| Formula | Space group | Case | Theory | Remark | Result |
|---|---|---|---|---|---|
| arsenopyrite iron arsenide sulfide | - | (010)-oriented surface, 5.6-Å-thick slab | r²SCAN | doubtful: it includes the strain energy of another functional's geometry | E_surf 1.27 J/m^2 |
| TaWS2Se2 | P-6m2 | - | PBE+D3(BJ) | - | Hill shear modulus 36.63 GPa; polycrystalline Young's modulus (Hill) 90.94 GPa; elastic constant C11 193.6 GPa; elastic constant C12 57.46 GPa; elastic constant C13 9.74 GPa; elastic constant C33 69.94 GPa |